DFT results

formula  space group  system  functional  remark  result
ordered Cd₀.₅Zn₀.₅SnAs₂  No. 82  (101) facet, top layer As, then Zn, As and Sn and, on the other side, top layer Cd, then As  r2SCAN+rVV10  -  average surface formation energy 0.88 J m-2; mean tensile surface stress averaged over in-plane directions 0.8 N/m
α-quartz SiO₂  No. 154  carbon–nitrogen complex (C_O–N_O)  DFT (r2SCAN)  C_O–N_O(-1) has rearranged away from the named sites; C_O–N_O(-1) may not be converged; C_O–N_O(-3) may not be converged  ε(-/3-) − Ev 5.60 eV
C₁₁H₁₀Cu₂I₂N₂S  No. 2  hydrogen vacancy (V_H), Wyckoff position 2i (0.02, 0.3, 0.03), chemical potentials set by the decomposition products  r2SCAN+rVV10 with HSE06 band edges  further charges may be stable  ΔHf (EF = E_VBM + Eg/2) 2.12 eV
CaSi(BO₃)₂  No. 148  substitutional nitrogen on the oxygen site (N_O)  hybrid DFT (HSE06)  -  ε(+/0) − Ev 1.28 eV; Ec − ε(+/0) 6.57 eV; ε(0/-) − Ev 3.48 eV; Ec − ε(0/-) 4.37 eV